Computed values

Compound  Space group  Case  Theory  Result
Ca2PdF6  #64  temperature: 300 K  r²SCAN  median heat-carrier MFP 21 nm; median group velocity vg of the heat carriers 2.7 km/s; median τph (heat carriers) 6.8 ps
magnesium metastannate  #140  valence-band holes  r2SCAN+SOC  peak thermoelectric power factor per relaxation time at 300 K 58 ×10¹⁰ W/(m K² s); peak thermoelectric power factor per relaxation time at 600 K 70 ×10¹⁰ W/(m K² s); peak thermoelectric power factor per relaxation time at 900 K 67 ×10¹⁰ W/(m K² s)
(NH4)2VO(P2O7)  P4bm  -  HSE  high-frequency relative permittivity 2.55; n 1.60; birefringence 0.059; reflectivity below the band gap 0.053; αel 15.8 Å³ per formula unit
K2NiAs2  #63  -  r2SCAN+rVV10  rms atomic displacement of potassium per Cartesian direction at 0 K 0.066 angstrom; rms atomic displacement of nickel per Cartesian direction at 0 K 0.051 angstrom; rms atomic displacement of arsenic per Cartesian direction at 0 K 0.048 angstrom
BiRuTe  #14  electron carriers  HSE06+SOC  Seebeck coefficient at 600 K and a carrier concentration of 1e+18 cm⁻³ -629 μV/K; Seebeck coefficient at 600 K and a carrier concentration of 1e+19 cm⁻³ -442 μV/K; Seebeck coefficient at 600 K and a carrier concentration of 1e+20 cm⁻³ -261 μV/K; Seebeck coefficient at 600 K and a carrier concentration of 1e+21 cm⁻³ -138 μV/K
BaCa(CO3)2  P21/m  -  r²SCAN  ΔEf -2.44 eV atom⁻¹
Mg4Se3S  #160  temperature: 300 K  r2SCAN+rVV10  third-order force as a percentage of the second-order force for classical thermal displacements 22; four-phonon percentage of the total scattering rate of heat-carrying phonons 14; 100 × κC/(κP + κC) 1
CsCu2Cl3  #63  electron carriers  HSE06+SOC  Seebeck coefficient at 900 K and a carrier concentration of 1e+18 cm⁻³ -518 μV/K; Seebeck coefficient at 900 K and a carrier concentration of 1e+19 cm⁻³ -322 μV/K; Seebeck coefficient at 900 K and a carrier concentration of 1e+20 cm⁻³ -143 μV/K